DFT results

Al7BN8 in Cm, Pt on Al's site, an ordered alloy, on the 4b site with 4 N neighbours at a mean 1.90 Å by DD-RSH-CAM → shortest Pt–N separation, defect charge 0 2.06 Å, off-centre displacement of the Pt atom at charge 0 0.53 Å, shortest Pt–N separation, defect charge -1 2.06 Å, off-centre displacement of the Pt atom at charge -1 0.67 Å, shortest Pt–N separation, defect charge -3 2.07 Å, off-centre displacement of the Pt atom at charge -3 0.68 Å